Calculated properties

formula  space group  theory  largest spin moment on one atom [μB]
VSTe  I212121, No. 24  DFT-HSE06  1.575